crystal & space group & system & theory & remark & result \\
\hline
IrSn₂ & - & (311) thin film, roughly 8 angstroms thick & PBEsol & - & D(E) averaged from about 0.2 eV below to about 0.2 eV above EF 0.756 states/eV per atom \\
ordered MoS₁.₇₅Se₀.₂₅ & P3m1, trigonal & neutral V_S defect (site 5 of 7), 36-atom supercell, elemental reference states & rev-vdW-DF2 & - & defect formation enthalpy ΔHf 3.2 eV \\
CoGa₂ & Fm-3m, cubic & - & r²SCAN & - & volume per atom 15 Å3/atom \\
CaMg₂Rh(010) surface & Pnma, orthorhombic & slab thickness = 3.9 Å & r2SCAN+SOC & - & calculated bandgap 0.0 eV \\
half-Heusler TaCoSn & - & P_Sn defect, substitution level 1/8 & r²SCAN & - & substitutional energy -0.1 eV \\
Ca₂ZrO₄ & Pbam, orthorhombic & - & r2SCAN+D3(BJ)-ATM & - & volume per atom 13 Å3/atom \\
InAl₂P₂As & - & (100) thin film, around 8 Å in thickness, indices relative to the ordered structure's axes, outermost As exchanged for N & HSE06 & - & IP 5.7 eV \\
TiTa6Nb2 & P-3m1 & (10-10) surface, 8.0 Å film & PET-OMAD-S (machine-learned potential) & - & surface formation energy 2.5 J m-2 \\
Na₂PbMnCl₆ & R3, rhombohedral & neutral Mn_Cl defect (site 2 of 2), 30-site supercell & MGGAC & - & total magnetic moment per cell 18.98 μ_B; maximum spin magnetic moment on a single atom 4.596 μ_B \\
Rh₂Pd₃(0001) surface & R-3m, rhombohedral & slab thickness = 11.1 Å & optB88-vdW & - & D(E) averaged from about 0.2 eV below to about 0.2 eV above EF 2.378 states/eV per atom \\
SrNbO₃(11-20) surface & R-3c, rhombohedral & slab thickness = 5.7 Å & HSE06 & - & D(E) averaged from about 0.2 eV below to about 0.2 eV above EF 0.471 states/eV per atom \\
SnGe₅Se₃Te₂S & Cm, monoclinic & - & r²SCAN & doubtful: it includes the strain energy of another functional's geometry & energy relative to the composition-weighted average of SnGe₅Se₃Te₃ and SnGe₅Se₃S₃ in their Cm forms 4.496 meV/atom \\
Hf₃Ir & Pm-3n, cubic & - & PET-MAD-S 1.6 (machine-learned potential) & - & volume per atom 19 Å3/atom \\
HfZn₃AlGa₂ & C2/m, monoclinic & - & OFR2 & - & volume per atom 17 Å3/atom \\
ScInO(10-11) surface & R-3m, rhombohedral & slab thickness = 11.8 Å & PBEsol & - & surface formation energy 0.9 J m-2 \\
Pd₄Cu₅(110) surface & I4/mmm, tetragonal & slab thickness = 22.6 Å & HSE06 & - & E_vac − EF 4.6 eV \\